amorphous InGaZnO4 (cooled at 3 K/ps), Zn atom (with a share of the trapped electrons; neighbours O at 1.95, 1.99 and 2.04 Å; nearest metal Zn at 2.47 Å; 1.82 Å from the defect) at an O vacancy (charge 0; the missing O was bonded to 1 Ga and 3 Zn; nearest metals Ga at 1.6 Å, Zn at 1.8 Å, Zn at 1.8 Å, Zn at 3.1 Å and Ga at 3.4 Å) | LAK on r²SCAN geometries (remark: such values missed their lab check; a learned potential made the glass) | C_Q(⁶⁷Zn) -15.8 MHz | electric-field-gradient (EFG) asymmetry η 0.31